DFT results

We ran r²SCAN on orthorhombic CrVO4 (space group Cmcm) and found that its formation enthalpy is -2.50 eV atom⁻¹.